Formula	Symmetry	Case	Method	Remark	Result
Ag₄Pd₅	I4/mmm	(100)-oriented surface, film thickness 12.6 Å	PET-MAD-S 1.6 (machine-learned potential)	-	surface energy γ 1.52 J/m^2
Cd₆MnNi	P4/mmm	-	PET-OMat-S (machine-learned potential)	-	second-order elastic constant C11 137.0 GPa; second-order elastic constant C12 50.12 GPa; second-order elastic constant C13 83.33 GPa; second-order elastic constant C33 102.8 GPa; second-order elastic constant C44 43.54 GPa; maximum zone-centre phonon frequency ω_max of the modelled cell 175.1 cm-1
NbNiAl2	P4/mmm	(110) surface, 8.0 Å film	r²SCAN+rVV10	-	N(E) within ~0.2 eV of EF 0.502 states/eV per atom
AgBa₄Mg₃	P4/mmm	(110)-oriented surface, film thickness 14.8 Å	DFT-LDA	-	WF 1.45 eV
Cs₃Li₄O₈RbSi₂	P1	-	SevenNet-0+D3(BJ) (machine-learned potential)	-	bulk elastic modulus 44 GPa
BLaNRh	P4/nmm	(001)-oriented surface, film thickness 7.5 Å	r²SCAN+SOC	doubtful: it includes the strain energy of another functional's geometry	surface energy γ 1.05 J/m^2
BaGe₃	I4/mmm	-	r²SCAN+SOC	doubtful: it includes the strain energy of another functional's geometry	formation energy per atom -0.33 eV per atom
In₂Rh	I4/mcm	(101)-oriented surface, film thickness 4.3 Å	r²SCAN	-	calculated energy gap 0.00 eV
Au₂MgY	P6₃/mmc	-	r²SCAN	-	lattice parameter along the a axis 4.636 Å; lattice parameter c 9.042 Å
SSe₂TeZn₄	R3m	(112̄0)-oriented surface, film thickness 4.0 Å	rev-vdW-DF2	-	ionization potential (IP) 5.87 eV
Ni₁₁SiY	C2/m	neutral N interstitial, vs. pure elements, 26 atoms/cell	PET-OMat-S (machine-learned potential)	-	energy of formation -0.18 eV
Ta2Nb5	I4/mmm	-	MACE-MPA-0 (machine-learned potential)	-	formation energy per atom 0.00 eV per atom